Simulation summary

[optB86b-vdW on r2SCAN geometries] hexagonal Ti5Si3 (P6_3/mcm), Y diffusing by the vacancy mechanism, Ti-site species + V_Ti pair, chemical-potential range cut off by elemental precipitation or spontaneous vacancies, stability against other compounds not imposed (remark: the same calculation in r2SCAN missed its lab check; an upper bound; diffusion in real samples may be far faster): activation energy for diffusion including vacancy formation in the titanium-rich limit = 5.52 eV, activation energy for diffusion including vacancy formation in the silicon-rich limit = 4.28 eV
[B2GP-PLYP-D3(BJ)//ωB97X-D3(BJ)] gas-phase dissociative electron attachment e⁻ + Sc(tBu)Cl2 → Sc(tBu)Cl + Cl⁻ (remark: not checked against measurements): thermodynamic energy threshold E_thr at 0 K = 1.90 eV
[r2SCAN+rVV10] P21/c monoclinic phase of ZrO2 with C dopants at 3.12% of anion sites and charge-neutralizing O vacancies at 3.12% of sites, no external stress, supercell composition Zr32C2O60: mean Z* of Zr = 5.22 e, mean Z* of O = -2.67 e, mean Z* of C = -3.54 e
[DFT-HSE06] rhombohedral YOF (R-3m), substitutional N on the O site (remark: this charge state isn't settled): N–Y nearest-neighbour bond length for charge 0 = 2.30 Å, magnitude of the N displacement from its lattice site for defect charge 0 = 0.04 Å
[HSE06 ΔSCF on r2SCAN+rVV10 geometries] pristine GaAs (110) facet, C atom (bonded to 3 H and N; one of 6 alike) of intact adsorbed HfCp(NMe2)3, surface concentration Γ = 0.74 nm⁻² (remark: not checked against measurements): carbon 1s binding energy relative to that of C bonded to 3 H and one N in cyclopentadienyl tris(dimethylamino)hafnium vapour = -0.49 eV
[PBE0-D3(BJ) on r2SCAN+rVV10 geometries] BPSG with an atomic ratio B:P:Si = 3:2:14 (modeled as Si28B6P4O75), reaction Si-O + HCl → Si-Cl + H-O of one molecule with one Si-O bond, attack on Si bonded to 4 O, cleaving one typical 1.61 Å bond to O that bridges 2 Si at 147° (remark: the glass is a bond-switching model; the highest of 2 saddles): calculated E_g(Γ) at the transition state = 7.35 eV
[r2SCAN+rVV10] amorphous InGaZnO4 with 6.9 OH/nm², loss peak (mostly the O-H stretch of weakly hydrogen-bonded OH bonded to Ga and In) in the infrared difference spectrum (after less before, reacting groups only, field normal to the surface, 20 cm-1 line width) of the step O-H* + O-SiH3* → (O)2SiH2* + H2 (earlier: SiH3(NiPr2) binds at O-H and loses NiPr2 as HNiPr2), cell area 1.2 nm² (remark: not checked against measurements; one small patch, and a learned potential made the glass; the product may have lower forms): IR int. loss (normalized per cell, height-matched single line) = 43 km/mol
[ωB97M-V/SMD//B3LYP-D4] TS3 (aq.) of F⁻ etching of the Si-N bond in cluster SiF3-NHSiH3 modelling Si3N4, 4 further explicit waters, etchant at 1 mol/L, associative path; at this point: 2 H transfers: Si–N(leaving group) Wiberg bond index = 0.52, q_IAO(central Si) = 1.95 e, IAO-derived partial atomic charge on the N being displaced = -1.07 e
[RPBE//rev-vdW-DF2] an adlayer of CHC on Al-terminated Ni2Al3(10-11), 1.21 nm² cell (remark: not checked against measurements; at best metastable in rev-vdW-DF2): ΔE_f per adsorbate at 7.4 nm^-2 vs. CH4(g) and H2(g), mean = 4.00 eV, ΔE_f per adsorbate at 8.3 nm^-2 vs. CH4(g) and H2(g), mean = 4.11 eV
[DFT-r2SCAN] a-In2O3, In atom (bonded to 6 O; 2.64 Å from the defect) at interstitial H (charge -1; as a hydroxyl; nearest metals In at 2.5 Å, In at 2.6 Å, In at 2.6 Å, In at 2.7 Å and In at 3.0 Å) (remark: not checked against measurements; a learned potential made the glass; it may ionize in a larger cell; metals trap two of the electrons, and in HSE06 such forms are almost never as stable as charge +1; includes a lasting rearrangement of the glass; without the cell's charged background, about 0.2 eV higher per unit of positive charge; with the core hole its sign may differ): initial-state chemical shift of the In 1s binding energy from its mean in the defect-free film = 0.06 eV, In 1s BE shift (initial state only, same atom, defective minus pristine) = 0.28 eV
[rev-vdW-DF2] single antimony atom supported on bare α-Al2O3(0001) (remark: not checked against measurements): adsorption energy referenced to the isolated gas-phase atom (negative if bound) = -1.233 eV
[DFT-r2SCAN] amorphous mixed oxide of indium, gallium and zinc in the atomic proportions 1:3:2, O atom (of those within 4 Å) whose 1s level changes most at an O vacancy (charge +2) (remark: such values missed their lab check; a learned potential made the glass; some sites include a lasting rearrangement of the glass): unsigned ¹⁷O QCC (C_Q), avg. of 33 sites = 4.31 MHz, smallest absolute ¹⁷O NQCC (C_Q) of 33 oxygen sites = 1.90 MHz, maximum absolute nuclear quadrupole coupling constant C_Q of oxygen-17 among 33 sites = 7.03 MHz, 1σ scatter of absolute ¹⁷O C_Q values over 33 sites = 1.36 MHz
[RPBE on rescaled rev-vdW-DF2 geometries] single Sc-for-Rh substitution in the uppermost atomic plane of Rh(110) (remark: the same calculation in rev-vdW-DF2 missed its lab check on pure metals; reference state: run without spin, though it may be magnetic): segregation energy relative to the equivalent site 5.2 Å below the surface (negative if this site is favored) = -0.69 eV
[RPBE//r2SCAN+rVV10] solid NiO (Fm-3m), etch reaction NiO(s) + 2 HCl(g) + 2 NH3(g) → NiCl2(NH3)2(g) + H2O(g) (remark: only r2SCAN+rVV10 has a lab check's verdict; another spin state is close in energy): energy change of the overall reaction per etched atom = -2.22 eV
[r2SCAN+rVV10] Pca2₁ HfO2 with an uncompensated oxygen-vacancy concentration of 3.12% of the O sublattice, (111) film, 0% biaxial strain, Hf32O62 supercell, uniform switching with O crossing the cation planes via Pbcm (remark: this method missed its lab check; real films switch at far lower fields): forward-switching intrinsic E_c, from the steepest gradient of the energy–polarization path = 16.6 MV/cm, theoretical intrinsic coercivity from the steepest slope of the polarization-reversal path, backward = 16.7 MV/cm
[ωB97M-V/SMD//B3LYP-D4] the aqueous cleavage of the Ge-Ge bond of GeH(GeH3)(OH)-GeH3 (a cluster model of germanium) by water (helped by NH3), 3 further explicit waters, etchant at 1 mol/L, associative path (remark: this method missed its lab check; ωB97M-V's barriers for Ge and SiGe are far above those from measured etch rates): gas-phase electronic contribution to the activation free energy at 25 °C = 73.5 kJ/mol, implicit solvation term in ΔG‡ (25 °C) = -10.8 kJ/mol, zero-point energy contribution to the Gibbs free energy of activation at 25 °C = -3.8 kJ/mol, ΔH_therm contribution to ΔG‡(25 °C) = -2.4 kJ/mol, −TΔS‡ at 25 °C = 59.4 kJ/mol
[r2SCAN molecular dynamics] hydroxylated monoclinic HfO2(001), with 7.6 bridging OH per nm², then modified (added HCl: 7.6 per nm²), recoil ejection of HCl from the surface, 1.06 nm² cell at 0 K, HCl (no covalent bonds to the surface, Cl highest) kicked as a whole along the outward normal (remark: not checked against measurements): estimated final outward KE of escaped HCl following a recoil of 0.3624 eV = 0.01 eV, estimated final outward KE of escaped HCl following a recoil of 0.5152 eV = 0.16 eV, estimated final outward KE of escaped HCl following a recoil of 0.8586 eV = 0.50 eV
[r2SCAN-D4/SMD//B3LYP-D4] H3PO4-assisted hydrolysis of the Si–O bond in Si(OH)3-OSn(OH)3 (tin silicate cluster model) in aqueous solution, microsolvated by 3 extra waters, 1 mol/L etchant, associative route (remark: this method missed its lab check; the metal has fewer neighbors than in many solids, so may react far more easily than its film; the metal may hold too few waters; forms with a further bridge, which can be much lower, were left out): maximum Gibbs energy rise from the reactants or any minimum to a later transition state at 25 °C = 76.5 kJ/mol, base-10 logarithm of the per-bond Eyring rate in s⁻¹ at 25 °C and an etchant concentration of 1 mol L⁻¹ = -0.6
[TASK] vacant O site near the junction of Al2O3 with the (001) surface of Si, at 0.5 Å from interface 2 into a-Al2O3 (bottom Si(001) face / a-Al2O3), site bonded to 1 Al plus 1 Si (remark: one site in one model; one charge is only metastable; includes a wider rearrangement of the stack; the same calculation in HSE06 missed its lab check): (+1/0) charge transition level above the Si VBM = -1.45 eV
[a mean-field microkinetic model on optB88-vdW//rev-vdW-DF2 (worse than guessing on published processes)] thermal ALD of Ni on Ni(111) from Ni(iPr-dad)2, then CH3CH2I, then H2, doses: 10 Pa for 2 s then 100 Pa for 10 s then 100 Pa for 10 s, with 5 s purges, iPr-dad: 1,4-diisopropyl-1,4-diazabutadiene (remark: this model missed its lab check; the model has no sink for the precursor's carbon, so any that stays limits growth): lowest deposition temperature within the ALD window, scanned from 50 to 400 °C = 275 °C
[DFT-r2SCAN] S diffusion along the Σ3(111)[1-10] symmetric tilt GB in fcc Ir (remark: this method missed its lab check; the defect probably lies lower away from the boundary): E_m of the S interstitial/interstitialcy along [1-10] = 1.45 eV, E_m of the S interstitial/interstitialcy along [11-2] = 1.45 eV
[DFT-HSE06] wurtzite GaN (P6_3mc), pair made of the H interstitial and substitutional Mn on the Ga site, N↑ − N↓ equivalent to 3 μB at q = +2 and 4 μB at q = +1 (remark: the pair isn't bound at some charges; the carrier changes its orbital on the way; such barriers missed their lab check, and real ones can be far lower): Marcus barrier for conduction-band electron capture by the +2 charge state = 1.83 eV, classical thermal barrier for hole capture from the 1D configuration-coordinate model, starting charge state +1 = 0.07 eV, Marcus barrier for valence-band hole capture by the +1 charge state = 0.07 eV
[r2SCAN ΔSCF on r2SCAN+rVV10 geometries] hydroxylated wurtzite ZnO(10-10) slab with surface densities of 3.0 terminal OH, 3.0 bridging OH and 3.0 H2O per nm², O atom (in C2H3O2; bonded to C, and to Zn of the surface) of reacted acetic acid (split into C2H3O2 (on Zn) and H (on O)), surface concentration Γ = 0.75 nm⁻² (remark: not checked against measurements; other products may be lower): O 1s binding energy shift relative to O bonded to C in gas-phase AcOH = -1.87 eV, O 1s CLS in the initial-state approximation, relative to O bonded to C in isolated AcOH molecules = 0.02 eV, final-state term of ΔBE(O 1s) vs. gas-phase AcOH (reference O bonded to C) = -1.89 eV
[HSE06-D3(BJ)//r2SCAN+rVV10] five-coordinate site of α-AlF3(01-12), reaction Al(OH)3* → Al vacancy + Al(OH)3(g) at a top Al atom (originally bonded to 5 F), 1.92 nm² surface cell (remark: not checked against measurements): etch product desorption energy = 5.95 eV
[TASK on r2SCAN geometries] ZnO (space group P63mc) doped with 2.6×10²¹ cm⁻³ Hf (6.25% of the Zn sublattice), periodically repeated neutral impurity with 3m point symmetry, at the pure host's r2SCAN lattice constants, SOC not included (remark: the same calculation in HSE06 missed its lab check; another form is close in energy, and other methods may prefer it): calculated doping-induced band gap change between the host-like band edges = -0.382 eV
[ωB97M-V//r2SCAN+rVV10] β-Si3N4(0001), surface coverage 6.0 NH2 nm⁻² and 6.0 NH nm⁻², reaction Ru(dmbd)(CO)3 → Ru(dmbd)(CO)2* + CO (neutral ligand's displacement; dmbd = 2,3-dimethylbutadiene), 1.50 nm² surface cell (remark: not checked against measurements): ΔE‡_rev, largest rise from a minimum to a saddle = 1.11 eV
[PBEsol on HSE06 geometries] cubic Y2O3 (Ia-3), substitutional Cl on the O site, charge -1, spin 1, about C1 symmetry, nucleus: Y with 5 O at 2.18 to 2.45 Å and 1 Cl at 2.66 Å, with the most spin (remark: hardly checked against measurements for such a metal; the orbital term is left out, and may be large; the isotropic part lacks core polarization): isotropic HFCC of ⁸⁹Y = -42.8 MHz, axial component b of the ⁸⁹Y hyperfine tensor (where A∥ = a + 2b) = -2.31 MHz
[DD-r2SCAN] monoclinic ZrO2 (P21/c), Cd on Zr's site, net spin 2 μB at charge +2 and 1 μB at charge +1 (remark: the same atoms are lower as another defect; from an extrapolated curve; such values missed their lab check): structural relaxation energy of the q = +2 state from the atomic positions of the q = +1 state = 1.12 eV, Huang–Rhys factor in charge state +2, starting from the geometry of charge state +1 = 31
[binary-encounter-Bethe (BEB) theory on G0W0 levels//ωB97X-D3(BJ)] gaseous Ti(vinyl)Cl3, name: trichloro(vinyl)titanium (remark: not checked against measurements): σ_ion (total, electron impact, 12 eV) = 0.251 Å², σ_ion (total, electron impact, 15 eV) = 2.64 Å², σ_ion (total, electron impact, 20 eV) = 7.18 Å², σ_ion (total, electron impact, 30 eV) = 13.2 Å², σ_ion (total, electron impact, 50 eV) = 17.9 Å², σ_ion (total, electron impact, 70 eV) = 18.7 Å²
[r2SCAN+rVV10 with HSE06 band edges] zinc-blende GaSb (F-43m), Sr on Ga's site, in the growth that favours it most, with chemical potentials relative to the elements of -2.25 eV for Sr and -0.32 eV for Ga (remark: an unsure finite-size correction; not converged with the cell's size; not checked against measurements): formation energy at the VBM for charge state +1 = 2.65 eV, formation energy at the VBM for charge state 0 = 2.78 eV, formation energy at the VBM for charge state -1 = 3.00 eV, ΔH_f (E_F = E_VBM + E_g/2) = 2.56 eV
[DFT-r2SCAN] zircon-type HfSiO4, substitutional Mn on the Si site: no. of unpaired electrons for defect charge +2 = 1, no. of unpaired electrons for defect charge +1 = 2, no. of unpaired electrons for defect charge 0 = 3, no. of unpaired electrons for defect charge -1 = 4, no. of unpaired electrons for defect charge -2 = 5, μ_Mn in the PAW sphere at defect charge state q = +2 = 1.04 μ_B
[harmonic transition-state theory on rev-vdW-DF2] the reaction SiIOCH(CH2N(CH3)2)(CH3)* → dmap* + SiI* on Ni/Si-terminated NiSi(010) (axes b < a < c), dmap: 1-dimethylamino-2-propoxide (remark: this method missed its lab check on barriers; the saddle has no imaginary mode on a rigid slab): log₁₀ of the forward rate constant k_f (s⁻¹) at 200 °C = 11.1, log₁₀ of the forward rate constant k_f (s⁻¹) at 300 °C = 11.3, log₁₀ of the forward rate constant k_f (s⁻¹) at 400 °C = 11.4, 300 °C reverse rate constant per site at unit coverages, log10(k/s⁻¹) = 8.6